Calculated properties

r2SCAN+rVV10 run on pyrochlore calcium pyroniobate finished: density = 4.45 g/cm³, energy above competing phases = 41 meV/atom, cohesive energy = 6.65 eV/atom; vs expt.: Ca2Nb2O7 (P21): density = 4.39 g/cm³
r²SCAN run on Ni3Co2Th (space group Cmmm) finished: formation energy = -0.2 eV/atom
r2SCAN+rVV10 run on Cu2ZnGeSe4 (copper zinc germanium selenide) (space group I-4), (1 1 2) surface plane (remark: may be polar) finished: surface energy = 0.6 J/m2
r2SCAN+rVV10 run on Sm3RuGa3 (space group C2/m) finished: formation energy = -0.7 eV/atom